Simulation summary

Within r2SCAN meta-GGA, an excess Zn atom in BPSG with B:P:Si = 3:2:14 (total cell charge +1, mean over cells of the lowest-energy site) (remark: this method missed its lab check; the glass is a bond-switching model) is found to have a nearest-neighbour distance from Zn of 2.05 Å. Substitutional Zn (Ta site) at the mixed-character 1/2⟨111⟩ dislocation with 71° between line and Burgers vector in Ta (elemental tantalum) (#229) (b = 1/2⟨111⟩, ξ ∥ ⟨111⟩, (110) glide plane, defect repeated periodically every 8.5 Å along the line) was studied in DFT (PBEsol), where its Zn nearest-neighbour distance at the dislocation core equals 2.56 Å, its q_Löwdin(Zn) at the dislocation core equals 1.14 e, its lowest-energy site to core center distance equals 1.4 Å and its ΔV/V (Voronoi) of its most favorable site in the clean core equals -4.4 %.